Bi2 O2 Se1 (space group #139), neutral V_Bi, 25-atom cell, chemical potentials of the pure elements by DFT-r2SCAN (remark: doubtful: it includes the strain energy of another functional's geometry) => formation energy 4.4 eV